DFT results

compound & space group & method & result \\
\hline
PbMgIn2I6 & R3 & r²SCAN+rVV10 & average Bader charge of Pb 1.03 e; average Bader charge of Mg 1.68 e; average Bader charge of In 0.66 e; average Bader charge of I -0.67 e \\
rhombohedral Al3 F12 Fr2 K1 & R-3m & r2SCAN meta-GGA & average Bader charge of Fr 0.96 e; average Bader charge of K 0.90 e; average Bader charge of Al 2.64 e; average Bader charge of F -0.90 e \\
orthorhombic manganese(II) carbonate & Pnma & r²SCAN+U & average Bader charge of Mn 1.62 e; average Bader charge of C 2.37 e; average Bader charge of O -1.33 e \\
tetragonal Am1 Bi2 Cd1 & I4/mmm & r²SCAN+rVV10 & average Bader charge of Am 1.14 e; average Bader charge of Cd 0.03 e; average Bader charge of Bi -0.59 e \\
monoclinic Cd2 Cs1 K3 Pb2 & Pm & r2SCAN meta-GGA & average Bader charge of Cs 0.63 e; average Bader charge of K 0.73 e; average Bader charge of Cd -0.27 e; average Bader charge of Pb -1.14 e \\
monoclinic Al4 F3 H1 O9 Si2 & Pc & r2SCAN meta-GGA & average Bader charge of Al 2.62 e; average Bader charge of H 0.60 e; average Bader charge of Si 3.33 e; average Bader charge of O -1.67 e; average Bader charge of F -0.91 e \\
hexagonal Al9 Ba1 Rh2 & P6/mmm & r2SCAN meta-GGA & average Bader charge of Ba 1.21 e; average Bader charge of Rh -5.23 e; average Bader charge of Al 1.03 e \\
hexagonal As3 Ge1 La1 Rh6 & P-6m2 & r2SCAN meta-GGA & average Bader charge of La 1.58 e; average Bader charge of Rh -0.27 e; average Bader charge of Ge 0.43 e; average Bader charge of As -0.14 e \\
orthorhombic Ag3 Ba1 Ca1 & Cmcm & r2SCAN meta-GGA & average Bader charge of Ba 1.26 e; average Bader charge of Ca 1.36 e; average Bader charge of Ag -0.87 e \\
KCaP3O9 & P-6c2 & r2SCAN meta-GGA & average Bader charge of K 0.90 e; average Bader charge of Ca 1.68 e; average Bader charge of P 3.88 e; average Bader charge of O -1.58 e \\
triclinic C16H14Cl2O2 & P-1 & r²SCAN+rVV10 & average Bader charge of C 0.12 e; average Bader charge of H 0.06 e; average Bader charge of O -1.11 e; average Bader charge of Cl -0.26 e \\
monoclinic Ni3 Y1 Zn9 & C2/m & r2SCAN meta-GGA & average Bader charge of Y 1.68 e; average Bader charge of Ni -0.45 e; average Bader charge of Zn -0.04 e \\
Ca6Ni2Bi & Immm & r2SCAN meta-GGA & average Bader charge of Ca 1.18 e; average Bader charge of Ni -1.91 e; average Bader charge of Bi -2.21 e \\
Cs3Cu2MnCl9 & P-3m1 & r²SCAN+U+rVV10 & average Bader charge of Cs 0.86 e; average Bader charge of Cu 0.93 e; average Bader charge of Mn 1.52 e; average Bader charge of Cl -0.66 e \\
Co2VTe6 & C2/m & r²SCAN+rVV10 & average Bader charge of Co 0.12 e; average Bader charge of V 1.13 e; average Bader charge of Te -0.23 e \\
Rb2CdNpO6 & Fm-3m & r2SCAN meta-GGA & average Bader charge of Rb 0.86 e; average Bader charge of Cd 1.40 e; average Bader charge of Np 2.90 e; average Bader charge of O -1.00 e \\